{"formula": "SiO2(101) (α-cristobalite, 4.9 single silanols/nm²)", "case": "band of the bend of OH bonded to Si (the 2nd highest in wavenumber of 3 such; one mode per cell) at the reacting site before the step Mg-O-H* + HfCl4 → Mg-O-HfCl3* + HCl (earlier: MgCp2 binds at O-H and loses Cp as CpH, then H2O replaces the grafted group's Cp with OH, releasing CpH), 1.6 nm² supercell", "xc": "DFT (PBEsol)", "remark": "not checked against measurements; other bonds also changed, which the equation doesn't show; rough, from few k-points", "infrared intensity per cell, sum of the two in-plane polarizations [km/mol]": 90}